Formula, Symmetry, System, Theory, Remark, Energy of substitution [eV]
ScHfTe4, P2/m, "Nb substituting for Hf, 1 in 4", LDA, doubtful: it includes the strain energy of another functional's geometry, 1.12
pyrite-type PbO2, Pa-3, "Bi substituting for Pb, 1 in 16", r2SCAN+rVV10, doubtful, -0.82
tetragonal TaCoAl5, P4/mmm, "Ir substitutional on Co (IrCo), 1 out of 4", TM, doubtful: it includes the strain energy of another functional's geometry, -0.52
Ga2Al2N3P, R3m, "Sc substituting for Al (3-fold site), 1 in 8", HSE06, -, -0.94
monoclinic Zr3Ir2NiZnAl2, Cm, "Hf substitutional on Zr (HfZr) (site 1 of 2), 1 out of 9", HSE06, -, 0.03
kagome-staircase nickel orthovanadate, -, "Zn substitutional on vanadium (Zn_{V}), 1 out of 4", optPBE-vdW, doubtful: it includes the strain energy of another functional's geometry, 5.64
V6RuCo, Pm-3, "Ni substituting for Co, 1 in 4", r2SCAN, -, -0.10
β-selenium dioxide, -, "Cd substitutional on Se (CdSe) (site 1 of 2), 1 out of 16", LDA, -, -0.44
monoclinic InSeS, P21/c, "Cd substitutional on In (CdIn), 1 out of 8", r2SCAN+D3(BJ), -, 1.16
triclinic La5B2N4O2, P-1, "Cl substitutional on O (ClO), 1 out of 4", HSE06, -, 3.03
tetragonal La4InTe3, I4/mmm, "Ga substitutional on In (GaIn), 1 out of 4", r2SCAN, -, -0.14
tetragonal MnRh5Se8, I-4m2, "P substitutional on Se (PSe) (next to 4 Rh), 1 out of 16", PET-OMat-S (machine-learned potential), -, -0.06
monoclinic ordered VPtS0.5Se3.5, Pm, "I substitutional on Se (I_{Se}) (site 2 of 7), 1 out of 14", rVV10, -, -0.17
CuAu-type NbIr, -, "Y substitutional on Nb (YNb), 1 out of 16", PBEsol, doubtful, 0.72
tungstenite (tungsten disulfide), P63/mmc, "Se substitutional on S (SeS), 1 out of 16", rev-vdW-DF2, doubtful: it includes the strain energy of another functional's geometry, 0.65
Mo3Ni2N, P4132, "C substituting for N, 1 in 4", HSE06, -, 1.09